When a vacuum-separated Hf0.5Zr0.5O2 (-111) slab containing 8 cation layers and constructed from the monoclinic structure (space group P21/c) (ordering: alternating Hf/Zr planes, surface substitution: O → 2 F, substitutions per face per cell: 4, cell area: 44 Å²) is calculated with one-shot HSE06 on r2SCAN+rVV10 orbitals and geometries (remark: not checked against measurements), the surface energy per unit area (mean of both faces, relative to the crystal and free HF and H2O at 0 K) is -0.95 J m-2, the energy above the monoclinic bulk (space group P21/c), with HF and H2O referenced to the free molecules at 0 K is -163.6 meV per cation, the E_sub per substitution of 2 F for one O on the pristine slab, using HF and producing H2O (negative when energetically favoured) is -1.395 eV and the ionization potential change ΔI compared with the bare slab (bulk valence band top to vacuum level, both faces averaged) is 2.55 eV.

When a free-standing (112) film of 6 cation layers cut from tetragonal (P42/nmc) HfO2 (indexed on a 3.6 × 3.6 × 5.2 Å cell, bare, held to its symmetry) is calculated with LDA on r2SCAN+rVV10 geometries (remark: not checked against measurements; keeps its phase only while its symmetry is held), the surface energy per unit area (mean of both faces) is 1.90 J m-2, the E − E(bulk monoclinic P21/c) is 833.0 meV per cation and the magnitude of the vacuum potential step across the slab is 0.00 eV.

When a vacuum-separated ZrO2 (101) slab containing 3 cation planes and constructed from the tetragonal structure (space group P42/nmc) (indexing cell: 3.6 × 3.6 × 5.2 Å, surface substitution: O → 2 F, count on each face: 4 per 45 Å² cell) is calculated with HSE06 on r2SCAN+rVV10 geometries (remark: not checked against measurements; it may have no barrier to the lower form; only metastable), the surface energy per unit area (mean of both faces, relative to the crystal and free HF and H2O at 0 K) is -0.66 J m-2, the energy above the monoclinic bulk (space group P21/c), with HF and H2O referenced to the free molecules at 0 K is -217.8 meV per cation, the E_sub per substitution of 2 F for one O on the pristine slab, using HF and producing H2O (negative when energetically favoured) is -1.284 eV, the magnitude of the vacuum potential step across the slab is 0.01 eV and the ionization potential change ΔI compared with the bare slab (bulk valence band top to vacuum level, both faces averaged) is 2.91 eV.

We ran r2SCAN+rVV10 on an unsupported 4-cation-layer slab model of the brookite TiO2 (010) surface (pristine surface, indexed using lattice parameters 9.2, 5.4 and 5.1 Å) (remark: not checked against measurements) and found that its surface energy per unit area (mean of both faces) is 1.27 J m-2 and its magnitude of the vacuum potential step across the slab is 0.00 eV.